First-principles data

Crystal  Case  Method  Remark  Ir 4f7/2 core-level binding energy (CLBE, Fermi-level reference, aligned to one measured peak) [eV]  Ir 4f7/2 binding energy shift relative to the substrate peak [eV]  Initial-state part of BE(Ir 4f7/2) − BE(substrate Ir 4f7/2) [eV]  Final-state term of ΔE$_B$(Ir 4f7/2) relative to the substrate peak [eV]
bare Ir(111) slab  surface Ir atom (bonded to 9 Ir, and to F of the adsorbate; level with the adsorbate-free surface's top heavy atom; one of 2 alike) beside reacted XeF2 (split into Xe (on Ir) and 2 × F (on Ir)), adsorbed at a surface density of 0.98 × 10¹⁴ per cm²  r2SCAN ΔSCF on r2SCAN+rVV10 geometries  its lab check passed, but had no case like this; other products may be lower  60.91  0.10  0.10  0.00